Simulation summary

## amorphous In-Ga-Zn oxide (In:Ga:Zn = 1:1:4), O atom (neighbours Zn at 1.95 Å (which has 5 O), Zn at 2.02 Å (4 O), Zn at 2.05 Å (4 O), In at 2.09 Å (5 O)), defect-free, quenched sample 3, 1 eV broadening, energy scale calibrated to ZnO's measured peak
LAK with a full core hole on r²SCAN geometries results
remark: not checked against measurements; a learned potential made the glass
peak absorption cross section at the oxygen K edge (1st peak out of 2): 1.13 Mb
peak absorption cross section at the oxygen K edge (2nd peak out of 2): 0.54 Mb

## gas-phase dissociative electron attachment e⁻ + Sc(vinyl)Cl2 → Sc(vinyl)Cl⁻ + Cl
CCSD(T)//ωB97X-D3(BJ) results
remark: not checked against measurements; spin-contaminated
0 K thermochemical threshold energy: 4.39 eV

## H atom transfer from adsorbed C2H5 to the Si-terminated NbSi2(10-12) surface, leaving C2H4*
harmonic transition-state theory on r²SCAN+rVV10//rev-vdW-DF2 results
remark: the same calculation in rev-vdW-DF2 missed its lab check on barriers; the barrier may be too low, as DFT didn't follow the whole path
log10(kf/s⁻¹) at 200 °C: -2.8
log10(kf/s⁻¹) at 300 °C: -0.1
log10(kf/s⁻¹) at 400 °C: 1.8
common logarithm of the rate constant of the back reaction in s⁻¹ per site, at 300 °C and unit coverages: 1.3

## InGaZnO4 (amorphous, low density, 5.53 g/cm³), O atom (bonded to 2 In, 1 Ga and 1 Zn at 1.86 to 2.23 Å), defect-free quenched configuration #4
HSE06 on r²SCAN geometries results
remark: such values missed their lab check; a learned potential made the glass
¹⁷O QCC (C_Q): -2.40 MHz

## aqueous-phase scission of the silicon–nitrogen bond in Si(CH3)(OH)2-NHSiH3 (a molecular model for SiCN) by the OH⁻ ion, associative attack at 1 molar etchant, with 3 more water molecules included explicitly
r²SCAN-D4/SMD//B3LYP-D4 results
remark: this method missed its lab check
reactant-complex free energy at 25 °C, referenced to the free reactants: 0.3 kJ mol⁻¹
relative Gibbs energy of TS1 (Si-O formation, 25 °C, separated reactants taken as zero): 50.8 kJ mol⁻¹
free energy of the adduct intermediate relative to the isolated reactants at 25 °C: 38.3 kJ mol⁻¹
Gibbs free energy of TS2 (Si–N bond cleavage with H transfer) relative to the separated reactants at 25 °C: 57.0 kJ mol⁻¹
free energy of the product complex with respect to the isolated reactants at 25 °C: -39.4 kJ mol⁻¹

## amorphous mixed oxide of indium, gallium and zinc in the atomic proportions 4:2:3, O atom (bonded to 3 In and 1 Ga at 1.88 to 2.24 Å), defect-free quenched configuration #5
r²SCAN with semicore states results
remark: such values missed their lab check; a learned potential made the glass; the sign means little, as η is near 1
¹⁷O QCC (C_Q): 0.87 MHz

## bare Cu(111) surface, reaction [C6H5S]* + Ru(tmm)(CO)3 → [C6H5S]Ru(tmm)(CO)2* + CO (Ru(tmm)(CO)3 = tricarbonyl(trimethylenemethane)ruthenium) at a full inhibitor layer of benzenethiol (bound by PhSH → C6H5S* + ½ H2; 5.4 per nm²), less one molecule per cell,, surface cell area 1.48 nm², p = 10 Pa
transition-state theory on rev-vdW-DF2//r²SCAN+rVV10 results
remark: not checked against measurements; a lower path may exist; from a constrained structure, not a true saddle; the final products' energy is unknown; with estimated vibrations
log10 of the net turnover frequency in s⁻¹ at 150 °C, neglecting competing reactions: -53.0
log10 of the net turnover frequency in s⁻¹ at 250 °C, neglecting competing reactions: -43.0
log10 of the net turnover frequency in s⁻¹ at 350 °C, neglecting competing reactions: -36.2

## GeSi3 (P-4m2), substitutional Pd on the Si site, chemically ordered alloy, 1c position with a first shell of 4 Si at a mean radius of 2.36 Å
DD-RSH-CAM results
remark: this method missed its lab check on levels
spectral width of the emission at T = 300 K (h⁺ capture, initial q = -1): 0.21 eV